First-principles data

When K4SI2 (I4/mmm) is calculated with r2SCAN+rVV10, the electron band mass is 0.41 m0.
When TlK4Br5 (Immm, #71) is calculated with r2SCAN+rVV10, the calculated band gap is 3.98 eV.
We ran r²SCAN on HfSb (Cmcm) and found that its Hf 5d electron count per atom (filled states) is 3.2, its occupied Hf 5d band center relative to the Fermi level is -2.09 eV, its Sb 5s electron count per atom (filled states) is 1.5, its occupied Sb 5s band center relative to the Fermi level is -9.76 eV, its Sb 5p electron count per atom (filled states) is 3.5 and its occupied Sb 5p band center relative to the Fermi level is -3.21 eV.
When CrAgAu6 (P4/mmm) is calculated with r²SCAN, the L* is 84, the a* is 6, the CIELAB b* (+ yellow, − blue) is 11 and the chroma in the CIE L*a*b* colour space is 12.
When UBiBa2S6 (C2/m, #12) is calculated with r2SCAN+rVV10, the atomic volume is 27.9 A^3/atom.
When NbTl2Br2Cl4 (C2/m, #12) is calculated with r2SCAN+rVV10, the calculated smallest direct gap is 0.54 eV and the bandgap calculated with spin–orbit coupling (SOC) is 0.39 eV.
When Sr2YAsO6 (Fm-3m) is calculated with r²SCAN, the electron band mass is 0.52 m0.
We ran r²SCAN on ZnAgF5 (P-1, #2) and found that its electron band mass is 2.00 m0.